We ran Boltzmann equation in the hybrid HSE06 on CaTe$_{3}$O$_{8}$ (space group C2/c, #15) and found that its proportion of lattice thermal conductivity due to interband phonon tunnelling at 300 K (Boltzmann transport, HSE06) is 9.15 %, its κ$_{L}$,max/κ$_{L}$,min (HSE06, 300 K) is 2.3, its phonon thermal conductivity κ$_{ph}$ at 300 K in the direction of poorest heat conduction, calculated with HSE06 is 2.62 W/(m·K), its HSE06 average phonon linewidth-to-frequency ratio at 300 K is 1.7 % and its average κ$_{L}$ at 300 K (HSE06, BTE) is 4.07 W/(m·K).

When NaCl-type barium telluride is calculated with Boltzmann equation in the hybrid HSE06, the proportion of lattice thermal conductivity due to interband phonon tunnelling at 300 K (Boltzmann transport, HSE06) is 0.61 %, the anisotropy factor κ$_{lat}$(max)/κ$_{lat}$(min) at T = 300 K from the BTE with the HSE06 hybrid functional is 1.00, the phonon thermal conductivity κ$_{ph}$ at 300 K in the direction of poorest heat conduction, calculated with HSE06 is 7.40 W/(m·K), the HSE06-BTE average phonon linewidth normalized by frequency at 300 K is 1.08 % and the average κ$_{L}$ at 300 K (HSE06, BTE) is 7.39 W/(m·K).

When CaTi$_{2}$O$_{4}$ (space group Cmcm, #63) is calculated with Boltzmann equation in the hybrid HSE06, the proportion of lattice thermal conductivity due to interband phonon tunnelling at 300 K (Boltzmann transport, HSE06) is 3.95 % and the HSE06 average phonon linewidth-to-frequency ratio at 300 K is 1.4 %.

We ran Boltzmann equation in the hybrid HSE06 on YMoB4 (space group Pbam) and found that its proportion of lattice thermal conductivity due to interband phonon tunnelling at 300 K (Boltzmann transport, HSE06) is 0.57 %, its κ$_{L}$,max/κ$_{L}$,min (HSE06, 300 K) is 1.22, its phonon thermal conductivity κ$_{ph}$ at 300 K in the direction of poorest heat conduction, calculated with HSE06 is 44.71 W/(m·K), its HSE06 average phonon linewidth-to-frequency ratio at 300 K is 0.4 % and its average κ$_{L}$ at 300 K (HSE06, BTE) is 49.35 W/(m·K).

We ran Boltzmann equation in the hybrid HSE06+D3 on Pt$_{2}$Se$_{3}$ (space group R-3m, #166) (remark: relaxed again to a c axis 11% shorter than its try's) and found that its proportion of lattice thermal conductivity due to interband phonon tunnelling at 300 K (Boltzmann transport, HSE06) is 1.26 % and its HSE06-BTE average phonon linewidth normalized by frequency at 300 K is 0.30 %.

When Cd$_{2}$GeSiP$_{4}$ (space group I-4, #82) is calculated with Boltzmann equation in the hybrid HSE06, the proportion of lattice thermal conductivity due to interband phonon tunnelling at 300 K (Boltzmann transport, HSE06) is 0.00 %, the anisotropy factor κ$_{lat}$(max)/κ$_{lat}$(min) at T = 300 K from the BTE with the HSE06 hybrid functional is 1.07, the smallest eigenvalue of κ$_{lat}$ (HSE06, phonon BTE, T = 300 K) is 13.52 W/(m·K), the HSE06-BTE average phonon linewidth normalized by frequency at 300 K is 0.80 % and the HSE06 lattice thermal conductivity κ$_{lat}$ at 300 K, averaged over x, y and z is 14.18 W/(m·K).

When rocksalt magnesium sulfide is calculated with Boltzmann equation in the hybrid HSE06, the proportion of lattice thermal conductivity due to interband phonon tunnelling at 300 K (Boltzmann transport, HSE06) is 1.33 %, the anisotropy factor κ$_{lat}$(max)/κ$_{lat}$(min) at T = 300 K from the BTE with the HSE06 hybrid functional is 1.00, the phonon thermal conductivity κ$_{ph}$ at 300 K in the direction of poorest heat conduction, calculated with HSE06 is 15.7 W/(m·K), the HSE06-BTE average phonon linewidth normalized by frequency at 300 K is 1.48 % and the average κ$_{L}$ at 300 K (HSE06, BTE) is 15.72 W/(m·K).

We ran Boltzmann equation in the hybrid HSE06 on BaGa$_{2}$SiS$_{6}$ (space group P1, #1) and found that its proportion of lattice thermal conductivity due to interband phonon tunnelling at 300 K (Boltzmann transport, HSE06) is 15.00 %, its anisotropy factor κ$_{lat}$(max)/κ$_{lat}$(min) at T = 300 K from the BTE with the HSE06 hybrid functional is 1.24, its smallest eigenvalue of κ$_{lat}$ (HSE06, phonon BTE, T = 300 K) is 0.72 W/(m·K), its HSE06-BTE average phonon linewidth normalized by frequency at 300 K is 2.90 % and its HSE06 lattice thermal conductivity κ$_{lat}$ at 300 K, averaged over x, y and z is 0.80 W/(m·K).

When PbGe(BO3)2 (space group R-3) is calculated with Boltzmann equation in the hybrid HSE06, the proportion of lattice thermal conductivity due to interband phonon tunnelling at 300 K (Boltzmann transport, HSE06) is 5.37 %, the anisotropy factor κ$_{lat}$(max)/κ$_{lat}$(min) at T = 300 K from the BTE with the HSE06 hybrid functional is 1.72, the smallest eigenvalue of κ$_{lat}$ (HSE06, phonon BTE, T = 300 K) is 3.42 W/(m·K), the HSE06-BTE average phonon linewidth normalized by frequency at 300 K is 2.01 % and the HSE06 lattice thermal conductivity κ$_{lat}$ at 300 K, averaged over x, y and z is 5.07 W/(m·K).

When GeSi$_{7}$ (space group P-43m, #215) is calculated with Boltzmann equation in the hybrid HSE06, the proportion of lattice thermal conductivity due to interband phonon tunnelling at 300 K (Boltzmann transport, HSE06) is 0.34 %, the anisotropy factor κ$_{lat}$(max)/κ$_{lat}$(min) at T = 300 K from the BTE with the HSE06 hybrid functional is 1.00, the smallest eigenvalue of κ$_{lat}$ (HSE06, phonon BTE, T = 300 K) is 70.88 W/(m·K), the HSE06-BTE average phonon linewidth normalized by frequency at 300 K is 0.30 % and the HSE06 lattice thermal conductivity κ$_{lat}$ at 300 K, averaged over x, y and z is 70.88 W/(m·K).

We ran Boltzmann equation in the hybrid HSE06 on MgBeTe$_{2}$ (space group I-42d, #122) and found that its proportion of lattice thermal conductivity due to interband phonon tunnelling at 300 K (Boltzmann transport, HSE06) is 0.63 %, its κ$_{L}$,max/κ$_{L}$,min (HSE06, 300 K) is 1.15, its phonon thermal conductivity κ$_{ph}$ at 300 K in the direction of poorest heat conduction, calculated with HSE06 is 14.85 W/(m·K), its HSE06 average phonon linewidth-to-frequency ratio at 300 K is 0.5 % and its average κ$_{L}$ at 300 K (HSE06, BTE) is 16.31 W/(m·K).

When Ge$_{2}$Te$_{3}$ (space group P-31m, #162) is calculated with Boltzmann equation in the hybrid HSE06+D3 (remark: relaxed again to a c axis 8% shorter than its try's), the proportion of lattice thermal conductivity due to interband phonon tunnelling at 300 K (Boltzmann transport, HSE06) is 6.71 % and the HSE06 average phonon linewidth-to-frequency ratio at 300 K is 2.2 %.

We ran Boltzmann equation in the hybrid HSE06 on YZnPO (space group R-3m, #166) and found that its proportion of lattice thermal conductivity due to interband phonon tunnelling at 300 K (Boltzmann transport, HSE06) is 2.71 %, its anisotropy factor κ$_{lat}$(max)/κ$_{lat}$(min) at T = 300 K from the BTE with the HSE06 hybrid functional is 1.44, its smallest eigenvalue of κ$_{lat}$ (HSE06, phonon BTE, T = 300 K) is 6.07 W/(m·K), its HSE06-BTE average phonon linewidth normalized by frequency at 300 K is 2.25 % and its HSE06 lattice thermal conductivity κ$_{lat}$ at 300 K, averaged over x, y and z is 7.84 W/(m·K).

We ran Boltzmann equation in the hybrid HSE06 on ScAsO$_{3}$ (space group R3m, #160) and found that its proportion of lattice thermal conductivity due to interband phonon tunnelling at 300 K (Boltzmann transport, HSE06) is 1.03 %, its anisotropy factor κ$_{lat}$(max)/κ$_{lat}$(min) at T = 300 K from the BTE with the HSE06 hybrid functional is 1.44, its smallest eigenvalue of κ$_{lat}$ (HSE06, phonon BTE, T = 300 K) is 9.69 W/(m·K), its HSE06-BTE average phonon linewidth normalized by frequency at 300 K is 1.91 % and its HSE06 lattice thermal conductivity κ$_{lat}$ at 300 K, averaged over x, y and z is 12.51 W/(m·K).

We ran Boltzmann equation in the hybrid HSE06 on BaLu2O4 (space group Cmcm) and found that its proportion of lattice thermal conductivity due to interband phonon tunnelling at 300 K (Boltzmann transport, HSE06) is 5.03 %, its anisotropy factor κ$_{lat}$(max)/κ$_{lat}$(min) at T = 300 K from the BTE with the HSE06 hybrid functional is 1.65, its smallest eigenvalue of κ$_{lat}$ (HSE06, phonon BTE, T = 300 K) is 5.62 W/(m·K), its HSE06-BTE average phonon linewidth normalized by frequency at 300 K is 2.47 % and its HSE06 lattice thermal conductivity κ$_{lat}$ at 300 K, averaged over x, y and z is 6.95 W/(m·K).

We ran Boltzmann equation in the hybrid HSE06 on Mg$_{2}$OS (space group Pmmn, #59) and found that its proportion of lattice thermal conductivity due to interband phonon tunnelling at 300 K (Boltzmann transport, HSE06) is 5.07 %, its anisotropy factor κ$_{lat}$(max)/κ$_{lat}$(min) at T = 300 K from the BTE with the HSE06 hybrid functional is 1.89, its smallest eigenvalue of κ$_{lat}$ (HSE06, phonon BTE, T = 300 K) is 5.87 W/(m·K), its HSE06-BTE average phonon linewidth normalized by frequency at 300 K is 1.86 % and its HSE06 lattice thermal conductivity κ$_{lat}$ at 300 K, averaged over x, y and z is 8.2 W/(m·K).

We ran Boltzmann equation in the hybrid HSE06 on KNd2NbO6 (space group C2/m) and found that its proportion of lattice thermal conductivity due to interband phonon tunnelling at 300 K (Boltzmann transport, HSE06) is 12.63 %, its anisotropy factor κ$_{lat}$(max)/κ$_{lat}$(min) at T = 300 K from the BTE with the HSE06 hybrid functional is 1.51, its smallest eigenvalue of κ$_{lat}$ (HSE06, phonon BTE, T = 300 K) is 2.86 W/(m·K), its HSE06-BTE average phonon linewidth normalized by frequency at 300 K is 2.73 % and its HSE06 lattice thermal conductivity κ$_{lat}$ at 300 K, averaged over x, y and z is 3.54 W/(m·K).

We ran Boltzmann equation in the hybrid HSE06 on In2TiO5 (space group Pnma) and found that its proportion of lattice thermal conductivity due to interband phonon tunnelling at 300 K (Boltzmann transport, HSE06) is 16.63 %, its anisotropy factor κ$_{lat}$(max)/κ$_{lat}$(min) at T = 300 K from the BTE with the HSE06 hybrid functional is 1.39, its smallest eigenvalue of κ$_{lat}$ (HSE06, phonon BTE, T = 300 K) is 4.12 W/(m·K), its HSE06-BTE average phonon linewidth normalized by frequency at 300 K is 3.68 % and its HSE06 lattice thermal conductivity κ$_{lat}$ at 300 K, averaged over x, y and z is 4.95 W/(m·K).

We ran Boltzmann equation in the hybrid HSE06 on PaVO$_{5}$ (space group C2/c, #15) and found that its proportion of lattice thermal conductivity due to interband phonon tunnelling at 300 K (Boltzmann transport, HSE06) is 14.28 %, its anisotropy factor κ$_{lat}$(max)/κ$_{lat}$(min) at T = 300 K from the BTE with the HSE06 hybrid functional is 3.06, its smallest eigenvalue of κ$_{lat}$ (HSE06, phonon BTE, T = 300 K) is 1.12 W/(m·K), its HSE06-BTE average phonon linewidth normalized by frequency at 300 K is 4.41 %, its average κ$_{L}$ at 300 K (HSE06, BTE) is 2.53 W/(m·K) and its directionally averaged HSE06 κ$_{L}$ at 300 K with 50 nm grains is 1.9 W/(m·K).

When β-vanadyl sulfate (space group Pnma, #62) is calculated with Boltzmann equation in the hybrid HSE06, the proportion of lattice thermal conductivity due to interband phonon tunnelling at 300 K (Boltzmann transport, HSE06) is 12.68 % and the HSE06-BTE average phonon linewidth normalized by frequency at 300 K is 2.75 %.

We ran Boltzmann equation in the hybrid HSE06 on K$_{2}$Fe$_{4}$O$_{7}$ (space group P-31m, #162) and found that its proportion of lattice thermal conductivity due to interband phonon tunnelling at 300 K (Boltzmann transport, HSE06) is 11.96 % and its HSE06-BTE average phonon linewidth normalized by frequency at 300 K is 3.04 %.

We ran Boltzmann equation in the hybrid HSE06 on CrSnAsO$_{6}$ (space group P4$_{2}$nm, #102) and found that its proportion of lattice thermal conductivity due to interband phonon tunnelling at 300 K (Boltzmann transport, HSE06) is 1.06 % and its HSE06-BTE average phonon linewidth normalized by frequency at 300 K is 0.72 %.

When Y$_{2}$VO$_{5}$ (space group C2/c, #15) is calculated with Boltzmann equation in the hybrid HSE06, the proportion of lattice thermal conductivity due to interband phonon tunnelling at 300 K (Boltzmann transport, HSE06) is 23.00 % and the HSE06 average phonon linewidth-to-frequency ratio at 300 K is 3.0 %.

When Ca$_{2}$InSbN$_{4}$ (space group Pmn2$_{1}$, #31) is calculated with Boltzmann equation in the hybrid HSE06, the proportion of lattice thermal conductivity due to interband phonon tunnelling at 300 K (Boltzmann transport, HSE06) is 1.05 %, the anisotropy factor κ$_{lat}$(max)/κ$_{lat}$(min) at T = 300 K from the BTE with the HSE06 hybrid functional is 1.87, the smallest eigenvalue of κ$_{lat}$ (HSE06, phonon BTE, T = 300 K) is 12.55 W/(m·K), the HSE06 average phonon linewidth-to-frequency ratio at 300 K is 0.9 % and the average κ$_{L}$ at 300 K (HSE06, BTE) is 18.49 W/(m·K).